Task: estimate the PBEsol on HSE06 geometries result for a substitutional Sr impurity at the Hf site neighboring a substitutional Mg impurity at the Hf site in ordered Hf₀.₅Zr₀.₅O₂ in Pc (polar orthorhombic phase, Hf and Zr in alternate (001) planes, charge -1, spin 1/2, about C1 symmetry, nucleus: O with 1 O at 1.33 Å, 1 Mg at 2.13 Å and 1 Zr at 2.27 Å, with the most spin) (remark: this charge is never the stable one).
Answer: isotropic ¹⁷O hyperfine coupling a -16.4 MHz, axial ¹⁷O hyperfine coupling b (A∥ = a + 2b) -65.6 MHz, quadrupole coupling eQVzz/h of ¹⁷O -14.6 MHz and net spin on the atom (in its Voronoi cell) 0.382 electrons

Q: What does B2GP-PLYP-D3(BJ)//ωB97X-D3(BJ) give for the gas-phase dissociative electron attachment e⁻ + SeMe(OSiMe3) → Se(OSiMe3) + CH3⁻ (remark: not checked against measurements)?
A: The thermochemical threshold energy at 0 K is 2.53 eV.

Task: estimate the HSE result for Ca on Al's site in zinc-blende AlP in F-43m (remark: not checked against measurements).
Answer: transition level above valence band (+1/0) 0.21 eV, transition level below conduction band (+1/0) 2.08 eV, transition level above valence band (0/-1) 0.57 eV and transition level below conduction band (0/-1) 1.71 eV

Q: What does r2SCAN ΔSCF give for a Zn atom (neighbours O at 1.97, 2.03 and 2.14 Å; H at 1.55 Å; nearest metal Ga at 2.90 Å; 1.55 Å from the defect) at interstitial H (charge -1; as H on metal; nearest metals Zn at 1.6 Å, Zn at 2.2 Å, Zn at 2.4 Å, Zn at 2.8 Å and Ga at 2.8 Å) in amorphous Ga-Zn mixed oxide with a molar Ga-to-Zn ratio of 1:1 (remark: not checked against measurements; a learned potential made the glass; usually not the lowest form at this charge; includes a lasting rearrangement of the glass; without the cell's charged background, about 0.2 eV higher per unit of positive charge)?
A: The core-level Zn 2p binding-energy shift (relative to its element's mean in the defect-free film) is 0.37 eV.

Q: What does r²SCAN give for a Ga atom (bonded to 4 O; 3.92 Å from the defect) at an O vacancy (charge +2; the missing O was bonded to 4 In; nearest metals In at 2.3 Å, In at 2.5 Å, In at 2.6 Å, Zn at 3.2 Å and In at 3.4 Å) in amorphous In-Ga-Zn-O (In:Ga:Zn = 4:2:3) (remark: not checked against measurements; a learned potential made the glass; without the cell's charged background, about 0.2 eV higher per unit of positive charge; with the core hole its sign may differ)?
A: The initial-state Ga 1s binding-energy shift (relative to its element's mean in the defect-free film) is -0.24 eV and the initial-state Ga 1s binding-energy shift (relative to the same atom without the defect) is 0.04 eV.

Task: estimate the HSE06 on r2SCAN geometries result for an O atom (bonded to 4 In; 3.12 Å from the defect) at interstitial H (charge +1; as a hydroxyl; nearest metals In at 2.4 Å, In at 2.7 Å, In at 2.7 Å, In at 2.8 Å and In at 2.8 Å) in amorphous In2O3 (remark: such values missed their lab check; a learned potential made the glass).
Answer: quadrupole coupling C_Q of ¹⁷O -1.19 MHz

Task: estimate the HSE result for V_N near the interface of coherently strained Al₀.₅Ga₀.₅N on GaN(0001) (4.1 Å into the Al0.5Ga0.5N from interface 2, the N face, (000-1), of GaN against Al0.5Ga0.5N, at a site bonded to 2 Al + 2 Ga) (remark: one site in one model; this method missed its lab check).
Answer: effective correlation energy U (charge +2) -0.09 eV, effective correlation energy U (charge +1) 2.78 eV and effective correlation energy U (charge 0) 0.26 eV

Task: estimate the PBEsol on r2SCAN geometries result for vacancy-mediated migration of Cd in tantalum mononitride (TaN) in P6̄m2 (on N's site, paired with a vacancy of N) (remark: not checked against measurements; may not be converged with the cell's size; a structure wasn't relaxed in its final electronic state; the host rearranges differently round the pair and the lone vacancy).
Answer: solute-vacancy binding energy (positive if they attract) 0.82 eV